First-principles data

crystal  system  functional  remark  molecular adsorption energy, E(surface + molecule) − E(surface) − E(molecule) [eV]
dried non-crystalline SiO<sub>2</sub> featuring exposed, strained Si sites and free OH groups at an areal density of 1.4 nm⁻²  SiHCl3 adsorbed, 1.45 nm² surface unit cell  HSE06-D3(BJ)//r2SCAN+rVV10  not checked against measurements; one patch of a glass that a learned potential made; the slab has a lower form  -0.72